Formula & Symmetry & Case & Method & Calculated bandgap [eV] & measured \\
\hline
ZrN & #194 & -3% axial strain in the [1-100] direction & DFT (PBE) & 0.00 & unstrained ZrN (NaCl type, Fm-3m): band gap = 0 eV (a metal, no gap) \\